Calculated properties

Compound & Space group & Functional & Result & expt. \\
\hline
RbGaI2 & R-3m & r2SCAN+rVV10 shifted to the HSE06 gap & refractive index perpendicular to the c axis at 589 nm 2.20; refractive index along the c axis at 589 nm 2.14 & - \\
monoclinic Mg$_2$(PO$_4$)(OH)·3H$_2$O & P2$_1$/c, monoclinic & r2SCAN shifted to the HSE06 gap & index of refraction at 589 nm for light polarized 7° from the c-axis 1.53; n (E ∥ b, λ = 589 nm) 1.54; refractive index (589 nm, nearly ⊥ bc plane) 1.55 & refractive index 1.542 (kovdorskite, at 589 nm, single value given for monoclinic crystal) \\
monoclinic KNaNpO$_3$ & P2$_1$/m, monoclinic & r2SCAN shifted to the HSE06 gap & n(589 nm) at 33° from the a axis 1.77; index of refraction at 589 nm for light polarized 31° from the c-axis 1.94; n (E ∥ b, λ = 589 nm) 1.99 & - \\
rhombohedral Pb$_2$LaSbO$_6$ & R$\bar{3}$, rhombohedral & r2SCAN shifted to the HSE06 gap & refractive index perpendicular to the c axis at 589 nm 2.28; refractive index along the c axis at 589 nm 2.30 & - \\
trigonal CsNiSbCl$_6$ & P312, trigonal & r2SCAN+U+rVV10 shifted to the HSE06 gap & refractive index perpendicular to the c axis at 589 nm 1.91; refractive index along the c axis at 589 nm 1.86 & - \\
La3YbCu2O8 & P4mm & r2SCAN shifted to the HSE06 gap & refractive index perpendicular to the c axis at 589 nm 2.63; refractive index along the c axis at 589 nm 2.04 & - \\
inverse spinel MgGa2O4 & Imma & r2SCAN shifted to the HSE06 gap & refractive index n$_a$ at 589 nm 1.84; n (E ∥ b, λ = 589 nm) 1.85; refractive index along the c axis at 589 nm 1.85 & MgGa2O4 (spinel, Fd-3m): refractive index 2 (single crystal, at 300 nm, ellipsometry), refractive index 1.88 (single crystal, at 600 nm, ellipsometry) \\
monoclinic Ga$_2$Te$_2$Se & Cc, monoclinic & r2SCAN+rVV10 shifted to the HSE06 gap & index of refraction at 589 nm for light polarized 30° from the c-axis 3.27; n (E ∥ b, λ = 589 nm) 3.37; n(589 nm) at 59° from the a axis 3.71 & - \\